Computed values

Compound  Symmetry  Functional  Energy of formation [eV per atom]
W3V intermetallic  Fm-3m, cubic  PET-OMat-S (machine-learned potential)  -0.08